First-principles data

| compound | space group | theory | mixing enthalpy with respect to P21/m TiPtCu₂ and P21/m TiPtCo₂ [meV per atom] |
|---|---|---|---|
| Cu₃CoPt₂Ti₂ | Pm | PBEsol | 2.506 |